Simulation summary

Within r2SCAN+rVV10, the (110) surface of SrCa2Al in P4mm (10.9 Å film) is found to have a work function of 2.8 eV.

the beryllium oxide (0001) surface in #176 (d_slab = 4.1 Å) was studied in Tersoff (force field), where its E_surf equals 0.6 J m-2.